Q: What does PBEsol (partly with r²SCAN force constants) + T-matrix and Boltzmann transport give for the Au(Zn) defect in wurtzite zinc(II) oxide (1E20 defects/cm3 of charge -1, Au relaxes away from the ideal site, phonon scattering by carriers not included) (remark: the same calculation in r2SCAN missed its lab check on dopants that give free carriers; the defect's scattering is probably a little low; the longest shear waves are probably too slow)?
A: The mean defect scattering rate of 0.5 THz phonons is 0.12 ns⁻¹ and the mean defect scattering rate of 1 THz phonons is 3.2 ns⁻¹.

Task: estimate the r²SCAN + T-matrix and Boltzmann transport result for the Sn(Ga) defect in zincblende gallium(III) phosphide in F-43m, cubic (q = +1, n_def = 1 × 10²⁰ cm⁻³, no scattering by free carriers) (remark: this method missed its lab check on dopants that give free carriers; the defect's scattering is probably a little low).
Answer: mean defect scattering rate of 0.5 THz phonons 0.0051 ns⁻¹, mean defect scattering rate of 1 THz phonons 0.10 ns⁻¹, mean defect scattering rate of 1.5 THz phonons 0.79 ns⁻¹, mean defect scattering rate of 2 THz phonons 5.8 ns⁻¹ and mean defect scattering rate of 3 THz phonons 40 ns⁻¹

Q: What does HSE06 (partly with r²SCAN force constants) + T-matrix and Boltzmann transport give for the Mg(i) defect in sapphire (aluminium oxide) (q = +2, n_def = 1 × 10²⁰ cm⁻³, no scattering by free carriers) (remark: the same calculation in r2SCAN missed its lab check on dopants that give free carriers; the defect's scattering is probably a little low)?
A: The mean defect scattering rate of 2 THz phonons is 0.78 ns⁻¹, the mean defect scattering rate of 3 THz phonons is 4.0 ns⁻¹, the mean defect scattering rate of 4 THz phonons is 14 ns⁻¹, the mean defect scattering rate of 6 THz phonons is 130 ns⁻¹, the mean defect scattering rate of 8 THz phonons is 180 ns⁻¹ and the mean defect scattering rate of 12 THz phonons is 190 ns⁻¹.

Q: What does PBEsol (partly with r²SCAN force constants) + T-matrix and Boltzmann transport give for the Hf(Si) defect in β-trisilicon tetranitride (neutral point defects, number density 1·10²⁰ cm⁻³) (remark: the same calculation in r2SCAN missed its lab check; this method makes the pure crystal's conductivity far too high)?
A: The mean defect scattering rate of 2 THz phonons is 28 ns⁻¹, the mean defect scattering rate of 3 THz phonons is 510 ns⁻¹, the mean defect scattering rate of 4 THz phonons is 350 ns⁻¹, the mean defect scattering rate of 6 THz phonons is 120 ns⁻¹, the mean defect scattering rate of 8 THz phonons is 150 ns⁻¹ and the mean defect scattering rate of 12 THz phonons is 110 ns⁻¹.

Task: estimate the HSE06 (partly with r²SCAN force constants) + T-matrix and Boltzmann transport result for the Ti(In) defect in IGZO in R3m, rhombohedral (ordered host, 1×10²⁰ defects per cm³ in charge state +1, excluding free-carrier scattering) (remark: the same calculation in r2SCAN missed its lab check on dopants that give free carriers; the defect's scattering is probably a little low; the change in the bonds probably reaches beyond the atoms calculated; the real, disordered material conducts heat much less well).
Answer: mean defect scattering rate of 0.5 THz phonons 0.0098 ns⁻¹, mean defect scattering rate of 1 THz phonons 0.14 ns⁻¹, mean defect scattering rate of 1.5 THz phonons 0.79 ns⁻¹, mean defect scattering rate of 2 THz phonons 2.8 ns⁻¹, mean defect scattering rate of 3 THz phonons 54 ns⁻¹ and mean defect scattering rate of 4 THz phonons 50 ns⁻¹

Task: estimate the PBEsol (partly with r²SCAN force constants) + T-matrix and Boltzmann transport result for the Y(Si) defect in 4H-carborundum (4H polytype, quasicubic silicon site, -1 charge state, defect density 1 × 10²⁰ cm⁻³, without phonon-electron scattering) (remark: the same calculation in r2SCAN missed its lab check on dopants that give free carriers; the defect's scattering is probably a little low; from a small supercell, whose images affect the defect strongly).
Answer: mean defect scattering rate of 2 THz phonons 1.9 ns⁻¹, mean defect scattering rate of 3 THz phonons 49 ns⁻¹, mean defect scattering rate of 4 THz phonons 600 ns⁻¹, mean defect scattering rate of 6 THz phonons 76 ns⁻¹, mean defect scattering rate of 8 THz phonons 91 ns⁻¹ and mean defect scattering rate of 12 THz phonons 78 ns⁻¹

Q: What does r²SCAN + T-matrix and Boltzmann transport give for the N(P) defect in zincblende indium(III) phosphide in F-43m, cubic (neutral point defects, number density 1·10²⁰ cm⁻³) (remark: this method missed its lab check)?
A: The mean defect scattering rate of 0.5 THz phonons is 0.0065 ns⁻¹, the mean defect scattering rate of 1 THz phonons is 0.25 ns⁻¹, the mean defect scattering rate of 1.5 THz phonons is 3.9 ns⁻¹, the mean defect scattering rate of 2 THz phonons is 30 ns⁻¹ and the mean defect scattering rate of 3 THz phonons is 82 ns⁻¹.

Q: What does PBEsol (partly with r²SCAN force constants) + T-matrix and Boltzmann transport give for the Al(Ga) defect in gallium(III) antimonide-I (neutral point defects, number density 1·10²⁰ cm⁻³) (remark: the same calculation in r2SCAN missed its lab check; the host's gap nearly or wholly closes in this functional)?
A: The mean defect scattering rate of 0.5 THz phonons is 0.0092 ns⁻¹, the mean defect scattering rate of 1 THz phonons is 0.22 ns⁻¹, the mean defect scattering rate of 1.5 THz phonons is 4.8 ns⁻¹, the mean defect scattering rate of 2 THz phonons is 11 ns⁻¹ and the mean defect scattering rate of 3 THz phonons is 1.6 ns⁻¹.

Q: What does r²SCAN + T-matrix and Boltzmann transport give for the As(C) defect in diamond (carbon) (q = +1, n_def = 1 × 10²⁰ cm⁻³, no scattering by free carriers) (remark: this method missed its lab check on dopants that give free carriers)?
A: The mean defect scattering rate of 4 THz phonons is 1.7 ns⁻¹, the mean defect scattering rate of 6 THz phonons is 16 ns⁻¹, the mean defect scattering rate of 8 THz phonons is 230 ns⁻¹, the mean defect scattering rate of 12 THz phonons is 150 ns⁻¹, the mean defect scattering rate of 16 THz phonons is 87 ns⁻¹ and the mean defect scattering rate of 24 THz phonons is 88 ns⁻¹.

Q: What does HSE06 (partly with r²SCAN force constants) + T-matrix and Boltzmann transport give for the P(In) defect in bixbyite indium sesquioxide in Ia-3, cubic (In site with C2 symmetry, charge state +2, free-carrier scattering neglected, defect concentration 1 × 10²⁰ cm⁻³) (remark: the same calculation in r2SCAN missed its lab check on dopants that give free carriers; the defect's scattering is probably a little low)?
A: The mean defect scattering rate of 0.5 THz phonons is 0.33 ns⁻¹, the mean defect scattering rate of 1 THz phonons is 5.7 ns⁻¹, the mean defect scattering rate of 1.5 THz phonons is 37 ns⁻¹, the mean defect scattering rate of 2 THz phonons is 150 ns⁻¹, the mean defect scattering rate of 3 THz phonons is 180 ns⁻¹ and the mean defect scattering rate of 4 THz phonons is 150 ns⁻¹.

Task: estimate the HSE06 (partly with r²SCAN force constants) + T-matrix and Boltzmann transport result for the Se(N) defect in wurtzite aluminium nitride in P63mc, hexagonal (q = +1, n_def = 1 × 10²⁰ cm⁻³, no scattering by free carriers) (remark: the same calculation in r2SCAN missed its lab check on dopants that give free carriers; the defect's scattering is probably a little low).
Answer: mean defect scattering rate of 2 THz phonons 1.4 ns⁻¹, mean defect scattering rate of 3 THz phonons 22 ns⁻¹, mean defect scattering rate of 4 THz phonons 330 ns⁻¹, mean defect scattering rate of 6 THz phonons 98 ns⁻¹, mean defect scattering rate of 8 THz phonons 120 ns⁻¹ and mean defect scattering rate of 12 THz phonons 140 ns⁻¹

Q: What does HSE06 (partly with r²SCAN force constants) + T-matrix and Boltzmann transport give for the Ba(Mg) defect in magnesia in Fm-3m, cubic (neutral point defects, number density 1·10²⁰ cm⁻³) (remark: the same calculation in r2SCAN missed its lab check)?
A: The mean defect scattering rate of 2 THz phonons is 4.5 ns⁻¹, the mean defect scattering rate of 3 THz phonons is 280 ns⁻¹, the mean defect scattering rate of 4 THz phonons is 130 ns⁻¹, the mean defect scattering rate of 6 THz phonons is 79 ns⁻¹, the mean defect scattering rate of 8 THz phonons is 190 ns⁻¹ and the mean defect scattering rate of 12 THz phonons is 250 ns⁻¹.